First-principles data

Formula  Space group  Functional  Transverse sound velocity v_t of the polycrystalline aggregate [km s⁻¹]  Debye temperature from elastic constants [K]
LuLaO₃  No. 12  DFT-PBEsol  2.375  326.4
Bi₃Y₄La₄Sb  No. 107  SevenNet-l3i5 (machine-learned potential)  1.360  143.9
MgCo₂Sc  No. 63  DFT-PBEsol  3.276  452.8
Na3BaSr2AsSb2  Amm2  PET-MAD-S 1.6 (machine-learned potential)  2.332  242.9